Calculated properties

formula  symmetry  case  theory  remark  total spin moment m_s of the cell [μ_B]  largest atomic spin magnetic moment [μ_B]
tetragonal LuSH  #129  neutral Va_S, 24-atom host supercell  r2SCANh  doubtful  0.250  0.016